Simulation summary

* Ca$_3$V$_2$O$_8$ (100) contacted by Pd$_4$S (110): r2SCAN+rVV10 with HSE06 band edges (remark: this method failed a lab check: a barrier's change between two metals on one substrate) electron barrier 1.14 eV, hole barrier 3.86 eV
* P6/mmm TaB2(0001) on R-3c Al2O3(0001): r2SCAN+rVV10 with HSE06 band edges (remark: this method failed a lab check: a barrier's change between two metals on one substrate) electron barrier 4.16 eV, hole barrier 4.04 eV
* ZrB2 on AlN(000-1): r2SCAN with HSE06 band edges (remark: this method failed its lab check) electron barrier 0.17 eV, hole barrier 5.44 eV
* CuBS$_2$ (110) contacted by Pd$_3$S (001): r2SCAN+rVV10 with HSE06 band edges (remark: this method failed a lab check: a barrier's change between two metals on one substrate) electron barrier 1.53 eV, hole barrier 1.20 eV
* Ni2Si on BeTe(001): r2SCAN with HSE06 band edges (remark: this method failed a lab check: a barrier's change between two contacts on one III–V crystal; this method failed a lab check: a barrier's change between two nitrides or other such compounds on Si or Ge) electron barrier 2.20 eV, hole barrier 0.21 eV
* Pd4Se(110) on RbLaS2(0001): r2SCAN+rVV10 with HSE06 band edges (remark: this method failed a lab check: a barrier's change between two metals on one substrate) electron barrier 1.30 eV, hole barrier 2.13 eV
* Re (0001)/1L-phosphorene: r2SCAN+rVV10 with HSE06 band edges (remark: the sheet didn't stay whole; this method failed a lab check: a barrier's change between two contacts, against spectra) electron barrier 0.597 eV, hole barrier 0.92 eV
* Pmmn CuTe(001) on P21/c NdCuS2(011): r2SCAN+rVV10 with HSE06 band edges (remark: this method failed a lab check: a barrier's change between two metals on one substrate; 4f levels left out) electron barrier 1.43 eV, hole barrier 0.64 eV
* GaN/Sc$_{0.9}$Ta$_{0.1}$O$_{1.6}$ interface: r2SCAN with hybrid band edges (remark: a learned potential made the glass; this method failed a lab check: barrier for electrons) electron barrier 1.704 eV
* HoN (100) contacted by CuTe (001): r2SCAN+rVV10 with HSE06 band edges (remark: this method failed a lab check: a barrier's change between two metals on one substrate; 4f levels left out) electron barrier 0.59 eV, hole barrier 0.24 eV
* ScIr on top of Si (110): r2SCAN with HSE06 band edges (remark: this method failed its lab check) electron barrier 0.30 eV, hole barrier 0.81 eV
* Co(0001) on Y2SiO5(001) (X2 oxyorthosilicate structure): r2SCAN+rVV10 with HSE06 band edges electron barrier 2.90 eV